Simulation summary

crystal & symmetry & case & functional & remark & result \\
\hline
diamond cubic Si & Fd-3m & C on Si's site next to interstitial Co, charge 0, spin 1/2, about C2v symmetry, nucleus: Si with 4 Si at 2.33 to 2.40 Å and 1 Co at 2.34 Å, 2.34 Å from the atom with the most spin, mean of 2 alike & DD-PBE0 on HSE06 geometries & - & integrated spin magnetization in the atom's Voronoi volume 0.026 electrons \\
amorphous SiO2 with 4.1 OH per nm² & - & N atom (in a molecule with no bond to the surface; bonded to 2 C and Si; accepting an H bond from O) of intact adsorbed SiH3(NiPr2), coverage 0.69 per nm² & PBEsol ΔSCF on r2SCAN+rVV10 geometries & not checked against measurements; one small patch, and a learned potential made the glass; the surface is metastable, as it has a lower form; at best metastable, as a reacted form is lower & N 1s XPS chemical shift vs. the N atom bonded to 2 C and Si in the free SiH$_3$(NiPr$_2$) molecule 0.70 eV \\
amorphous Al$_2$O$_3$ with 7.2 OH/nm² & - & reaction Mo(CO)6 → Mo(CO)5* + CO at a full inhibitor layer of 1,2,4-triazole (bound by triazole + OH* → C2H2N3* + H2O; 2.7 per nm²), less one molecule per cell,, 1.11 nm² cell & ωB97M-V//r2SCAN+rVV10 & not checked against measurements; one patch of a glass that a learned potential made; the slab has a lower form & ΔE‡ relative to the separated reactants 0.65 eV; transition-state energy relative to the adsorbed state 1.33 eV; reaction energy before product desorption, relative to the separated reactants -0.07 eV; reaction energy from the separated reactants to the separated products 0.23 eV \\
amorphous indium gallium zinc oxide with an atomic ratio of In:Ga:Zn = 4:1:1 & - & Zn atom (neighbours O at 1.87, 1.95, 1.96 and 2.09 Å; nearest metal In at 2.94 Å), defect-free, quenched sample 4 & DFT (r2SCAN) & not checked against measurements; a learned potential made the glass & initial-state Zn 1s core-level binding energy shift relative to the Zn average in the defect-free film 0.36 eV \\